the reaction CH3N(CH2)CHCN(CH3)CH3* → CH3N(CH)CHCN(CH3)CH3* + H* on Co(0001); harmonic transition-state theory on optB88-vdW//rev-vdW-DF2 (remark: the same calculation in rev-vdW-DF2 missed its lab check on barriers); log₁₀ of the forward rate constant kf (s⁻¹) at 200 °C 8.0; log₁₀ of the forward rate constant kf (s⁻¹) at 300 °C 8.9; log₁₀ of the forward rate constant kf (s⁻¹) at 400 °C 9.5; log10 of the reverse rate coefficient in s⁻¹ per surface site at 300 °C, for unit coverages of the reacting species 7.9
the reaction Al(C2H5)2(Cp)* → Al(C2H5)2* + (Cp)* on Al-terminated θ-CuAl2(001); harmonic transition-state theory on RPBE//rev-vdW-DF2 (remark: the reactant is unbound in this method, so this means little); log₁₀ of the forward rate constant kf (s⁻¹) at 200 °C 12.1; log₁₀ of the forward rate constant kf (s⁻¹) at 300 °C 12.3; log₁₀ of the forward rate constant kf (s⁻¹) at 400 °C 12.4
CH3CH* → CH3* + CH* on the Si-terminated HfSi(210) surface (b < c < a); harmonic transition-state theory on optB88-vdW//rev-vdW-DF2 (remark: the same calculation in rev-vdW-DF2 missed its lab check on barriers); log₁₀ of the forward rate constant kf (s⁻¹) at 200 °C -1.0; log₁₀ of the forward rate constant kf (s⁻¹) at 300 °C 1.6; log₁₀ of the forward rate constant kf (s⁻¹) at 400 °C 3.5; log10 of the reverse rate coefficient in s⁻¹ per surface site at 300 °C, for unit coverages of the reacting species 5.5
bond scission of adsorbed H2O that gives OH* and H* on nickel (111); harmonic transition-state theory on RPBE//rev-vdW-DF2; log₁₀ of the forward rate constant kf (s⁻¹) at 200 °C 3.3; log₁₀ of the forward rate constant kf (s⁻¹) at 300 °C 4.8; log₁₀ of the forward rate constant kf (s⁻¹) at 400 °C 5.9; log10 of the reverse rate coefficient in s⁻¹ per surface site at 300 °C, for unit coverages of the reacting species 4.2; log10 γ at 300 °C, γ = reaction probability per gas-surface collision -9.9
dissociation step C2_ads → 2 C_ads on Ir(111); harmonic transition-state theory on r2SCAN+rVV10//rev-vdW-DF2 (remark: the same calculation in rev-vdW-DF2 missed its lab check on barriers); log₁₀ of the forward rate constant kf (s⁻¹) at 200 °C 2.8; log₁₀ of the forward rate constant kf (s⁻¹) at 300 °C 4.5; log₁₀ of the forward rate constant kf (s⁻¹) at 400 °C 5.8; log10 of the reverse rate coefficient in s⁻¹ per surface site at 300 °C, for unit coverages of the reacting species -4.5
conversion of Ta(NH2)F3* to Ta(HF)(NH)F2* on N-terminated ε-TaN(10-11); harmonic transition-state theory on optB88-vdW//rev-vdW-DF2 (remark: the same calculation in rev-vdW-DF2 missed its lab check on barriers); log₁₀ of the forward rate constant kf (s⁻¹) at 200 °C -7.0; log₁₀ of the forward rate constant kf (s⁻¹) at 300 °C -3.2; log₁₀ of the forward rate constant kf (s⁻¹) at 400 °C -0.5; log10(k_rev/s⁻¹) at 300 °C 7.7
the reaction RhCl(PF3)2* + AlI3* → Rh(PF3)2* + AlClI3* on Al/Rh-terminated RhAl(110); harmonic transition-state theory on RPBE//rev-vdW-DF2 (remark: only an estimate, as no saddle converged; further bonds break past the saddle); common logarithm of the rate constant of the forward reaction in s⁻¹ per site, at 200 °C and unit coverages 6.4; common logarithm of the rate constant of the forward reaction in s⁻¹ per site, at 300 °C and unit coverages 7.4; common logarithm of the rate constant of the forward reaction in s⁻¹ per site, at 400 °C and unit coverages 8.2; log10 of the reverse rate coefficient in s⁻¹ per surface site at 300 °C, for unit coverages of the reacting species 2.1
loss of chlorine from SiCl2N(C(CH3)(NCH3))(CH3)* to yield SiClN(C(CH3)(NCH3))(CH3)* and Cl* on the Si-terminated (011) facet of IrSi (Miller indices for a unit cell with b < a < c); harmonic transition-state theory on optB88-vdW//rev-vdW-DF2 (remark: the same calculation in rev-vdW-DF2 missed its lab check on barriers); log₁₀ of the forward rate constant kf (s⁻¹) at 200 °C 11.5; log₁₀ of the forward rate constant kf (s⁻¹) at 300 °C 11.6; log₁₀ of the forward rate constant kf (s⁻¹) at 400 °C 11.7; log10 of the reverse rate coefficient in s⁻¹ per surface site at 300 °C, for unit coverages of the reacting species 5.6
the reaction NH3* → NH2* + H* on Mo(110) precovered with 7.1 NH per nm², 1.12 nm² cell; harmonic transition-state theory on RPBE//rev-vdW-DF2 (remark: the layer rearranges into a lower form than its reference; the layer has a lower arrangement that the search missed; counts from the reactant's rearranged layer; the search may have missed a lower arrangement of the layer); log₁₀ of the forward rate constant kf (s⁻¹) at 200 °C 6.1; log₁₀ of the forward rate constant kf (s⁻¹) at 300 °C 7.2; log₁₀ of the forward rate constant kf (s⁻¹) at 400 °C 8.0
NH_ads → H_ads + N_ads on Al3Ti(110), Al-terminated; harmonic transition-state theory on RPBE//rev-vdW-DF2; log₁₀ of the forward rate constant kf (s⁻¹) at 200 °C 0.1; log₁₀ of the forward rate constant kf (s⁻¹) at 300 °C 2.4; log₁₀ of the forward rate constant kf (s⁻¹) at 400 °C 4.0; log10 of the reverse rate coefficient in s⁻¹ per surface site at 300 °C, for unit coverages of the reacting species 6.5
transfer of the cyclic CCHCHCHCH ligand from adsorbed Ru(cyclo[CCHCHCHCH])(CH3)(CO)2 to the Ru(0001) surface, giving Ru(CH3)(CO)2* and cyclo[CCHCHCHCH]*; harmonic transition-state theory on optB88-vdW//rev-vdW-DF2 (remark: the same calculation in rev-vdW-DF2 missed its lab check on barriers); log₁₀ of the forward rate constant kf (s⁻¹) at 200 °C 2.6; log₁₀ of the forward rate constant kf (s⁻¹) at 300 °C 4.4; log₁₀ of the forward rate constant kf (s⁻¹) at 400 °C 5.7; log10 of the reverse rate coefficient in s⁻¹ per surface site at 300 °C, for unit coverages of the reacting species 11.1
the reaction CHNH2* → NH2* + CH* on N/Ti-terminated TiN(100); harmonic transition-state theory on optB88-vdW//rev-vdW-DF2 (remark: the same calculation in rev-vdW-DF2 missed its lab check on barriers); log₁₀ of the forward rate constant kf (s⁻¹) at 200 °C 5.0; log₁₀ of the forward rate constant kf (s⁻¹) at 300 °C 6.6; log₁₀ of the forward rate constant kf (s⁻¹) at 400 °C 7.7; log10 of the reverse rate coefficient in s⁻¹ per surface site at 300 °C, for unit coverages of the reacting species 5.6